Simulation summary

PBE run on W2MoCrC4 (Pmm2), (001) plane strained biaxially by -1.5% finished: N(E) within ~0.2 eV of E_F = 0.211 states/eV per atom
PBE0@PBE run on Pb2ZrSnO6 (Amm2), under an applied pressure of 3 GPa finished: calculated minimum direct energy gap = 4.484 eV